Q: What does r2SCAN meta-GGA give for tetragonal HfPd₄Pt₄ intermetallic in I4/mmm, #139?
A: The interband imaginary permittivity ε″ at 3 eV is 16 and the interband imaginary permittivity ε″ at 5 eV is 6.5.

Q: What does r2SCAN meta-GGA give for monoclinic AgGa₉Al₂ intermetallic in C2/m, #12?
A: The interband imaginary permittivity ε″ at 3 eV is 11 and the interband imaginary permittivity ε″ at 5 eV is 1.9.

Q: What does r2SCAN meta-GGA give for YGaGe in I41md?
A: The interband imaginary permittivity ε″ at 0.5 eV is 79, the interband imaginary permittivity ε″ at 0.75 eV is 46, the interband imaginary permittivity ε″ at 1 eV is 34, the interband imaginary permittivity ε″ at 1.25 eV is 30, the interband imaginary permittivity ε″ at 1.5 eV is 26 and the interband imaginary permittivity ε″ at 2 eV is 21.

Task: estimate the r2SCAN meta-GGA result for hexagonal yttrium rhodium antimonide YRh₆Sb₄ in P-6m2, #187.
Answer: interband imaginary permittivity ε″ at 3 eV 13 and interband imaginary permittivity ε″ at 5 eV 8.9

Q: What does r2SCAN meta-GGA give for monoclinic barium gold germanide Ba₂AuGe in P2₁/m, #11?
A: The interband imaginary permittivity ε″ at 3 eV is 6.0 and the interband imaginary permittivity ε″ at 5 eV is 7.2.

Task: estimate the r2SCAN meta-GGA result for orthorhombic Th₂Al₇ intermetallic in Pbam, #55.
Answer: interband imaginary permittivity ε″ at 0.5 eV 99, interband imaginary permittivity ε″ at 0.75 eV 77, interband imaginary permittivity ε″ at 1 eV 69, interband imaginary permittivity ε″ at 1.25 eV 52, interband imaginary permittivity ε″ at 1.5 eV 48 and interband imaginary permittivity ε″ at 2 eV 36

Q: What does r2SCAN meta-GGA give for tetragonal Sc₆InGa intermetallic in P4/mmm, #123?
A: The interband imaginary permittivity ε″ at 3 eV is 9.0 and the interband imaginary permittivity ε″ at 5 eV is 9.2.

Task: estimate the r2SCAN meta-GGA result for monoclinic LaCu₁₁Al intermetallic in C2/m, #12.
Answer: interband imaginary permittivity ε″ at 0.5 eV 113, interband imaginary permittivity ε″ at 0.75 eV 86, interband imaginary permittivity ε″ at 1 eV 53, interband imaginary permittivity ε″ at 1.25 eV 40, interband imaginary permittivity ε″ at 1.5 eV 26 and interband imaginary permittivity ε″ at 2 eV 14